Simulation summary

With DFT-PBEsol, we obtain for Ti2Hf3WC3 (space group P3m1) an energy of formation of -0.6 eV/atom.
With PET-OMat-S+D3(BJ) (machine-learned potential), we obtain for Mg4Zn4S7Se (space group P3m1) an energy of formation of -1.1 eV/atom.